First-principles data

RPBE//rev-vdW-DF2 run on CH2CH* → CH2* + CH* on Si-terminated PtSi(011) (b < a < c) (remark: not checked against measurements; the surface itself rearranges) finished: reaction energy (each species adsorbed separately) = 1.60 eV